Simulation summary

| compound | space group | system | method | remark | result |
|---|---|---|---|---|---|
| Ag2CdP2S6 | - | isolated sheet | vdW-DF2 | - | electron affinity 4.5 eV |
| ordered Zr0.5Ti1.5N | No. 38 | neutral N vacancy (next to 5 Ti and 1 Zr), 24-atom cell | BEEF-vdW | - | density of states within about 0.4 eV of the Fermi level 0.667 states/eV per atom |
| Ag6SnSb | No. 123 | Ga on the Sn site, 1 in 4 | DFT-r2SCAN | doubtful | substitution energy 0.0 eV |
| Si8C7Ge | Amm2 | neutral Ge-on-Si antisite (site 1 of 4), 32-atom cell, from the pure elements | PET-OMat-S (machine-learned potential) | - | formation energy 0.9 eV |
| Sc4FeAl3 | No. 123 | - | SevenNet-0 (machine-learned potential) | - | elastic constant C44 29.56 GPa; Poisson's ratio (Hill average) 0.391; longitudinal speed of sound in a polycrystal 5.592 km/s; transverse speed of sound in a polycrystal 2.365 km/s; elastic Debye temperature 300.5 K |
| Ba2CdH6 | No. 139 | - | DFT-r2SCAN | - | calculated widest gap near the Fermi level 1.751 eV; calculated gap between filled and empty levels 1.751 eV |
| Sc3Si5 | No. 157 | neutral Si vacancy (3-fold site), 24-atom cell | DFT-PBEsol | - | density of states within about 0.4 eV of the Fermi level 0.411 states/eV per atom |
| Be2Zn4SSe5 | No. 156 | neutral S on the Se site (site 4 of 5), 48-atom cell | DFT-HSE06 | - | mean outward shift of the defect site's first shell of neighbours -0.082 Å; largest shift of a host atom 0.103 Å |
| Cr2Nb2C3Si | No. 156 | Sn on the Si site (12-fold site), 16.7% Sn | DFT-PBEsol | - | density of states within about 0.4 eV of the Fermi level 0.670 states/eV per atom; spin polarisation near the Fermi level 17.77 %; net spin moment of the cell 9.964 μB; largest spin moment on one atom 1.391 μB |
| Mg2SnSiAs4 | No. 82 | In on the Mg site (site 2 of 2), 1 in 10 | DFT (LDA) | - | calculated widest gap near the Fermi level 0.775 eV; calculated gap between filled and empty levels 0.000 eV |
| ZrPtGa | No. 189 | - | DFT-r2SCAN | - | formation energy -1.1 eV/atom |
| InAl2P2Sb(100) surface | No. 44 | 12.3 Å film | DFT-HSE06 | - | calculated smallest direct gap 1.671 eV |
| Ni3Fe(11-20) surface | No. 166 | 7.4 Å film | PET-OMat-S (machine-learned potential) | - | surface energy 2.4 J/m2 |
| Ti3TaW4(100) surface | No. 35 | 7.9 Å film | DFT-HSE06 | - | work function 3.8 eV |
| La5Cu4Zn | P4/mmm | (101) surface, 10.6 Å film | DFT-r2SCAN | - | mean distance to the nearest neighbour 2.903 Å; distance between the film's outermost nuclei 9.876 Å; shortest distance between two atoms 2.561 Å |
| Zr3Sc3Sn2 | No. 69 | - | DFT-PBEsol | - | longitudinal speed of sound in a polycrystal 4.791 km/s; transverse speed of sound in a polycrystal 2.530 km/s; elastic Debye temperature 302.8 K |
| Fe9Ge(010) surface | No. 12 | 4.0 Å film | DFT-PBEsol | - | surface energy 2.6 J/m2 |
| Co2Pt3Ni | No. 123 | - | DFT-PBEsol | - | bulk modulus 254 GPa |
| AuAgCuIn | P3m1 | (11-20) surface, 6.0 Å film | r2SCAN+SOC | - | work function 4.5 eV |
| Zr3Ti5N8 | R-3m | O substituting for N (site 1 of 4), 12.5% O | MS0 | - | density of states within about 0.4 eV of the Fermi level 0.393 states/eV per atom |
| AgSn2 | No. 139 | neutral Sn vacancy, 27-atom cell, Ag-rich | r2SCAN+SOC | - | formation energy 0.4 eV |
| TiAu4 | C2/m | Pb substituting for Ti, 1 in 6 | DFT-HSE06 | doubtful: it includes the strain energy of another functional's geometry | substitution energy 1.9 eV |
| BaRu2Ge2 | Fddd | - | r2SCAN+SOC | - | density of states within about 0.4 eV of the Fermi level 0.315 states/eV per atom |
| Sn5Ge5Si2 | No. 6 | - | DFT (LDA) | - | density of states within about 0.4 eV of the Fermi level 0.083 states/eV per atom |
| Na3Sr3Sb2Bi | - | (10-10)-oriented film, about 14 Å thick (on the ordered crystal's own axes), with Ca for the outermost Sr | DFT-HSE06 | - | ionization energy 3.5 eV |
| YIrZn(100) surface | No. 63 | 4.1 Å film | DFT-HSE06 | doubtful | work function 3.2 eV |
| ScPt3Ga3(10-11) surface | No. 148 | 11.0 Å film | DFT-r2SCAN | - | density of states within about 0.2 eV of the Fermi level 0.369 states/eV per atom |
| K2AgAs | Cmcm | Mn substituting for Ag, 25% Mn | optB88-vdW | - | net spin moment of the cell 4 μB; largest spin moment on one atom 3.947 μB |
| TiMo3Si2C6 | No. 156 | N on the C site (site 5 of 6), 1 in 24 | PET-MAD-S 1.6 (machine-learned potential) | - | substitution energy -1.3 eV |
| SrGaN(100) surface | No. 129 | 3.8 Å film | WC | - | calculated band gap 0.9 eV |
| Ce2Fe12Co5 | No. 166 | neutral Ce on the Co site (10-fold site), 38-atom cell, from the pure elements | MACE-MPA-0 (machine-learned potential) | - | formation energy 1.9 eV |
| rock-salt neptunium monoselenide(110) surface | - | 10.1 Å film | DFT-PBEsol | - | density of states within about 0.2 eV of the Fermi level 3.862 states/eV per atom; spin polarisation near the Fermi level 88.47 %; largest spin moment on one atom 3.844 μB |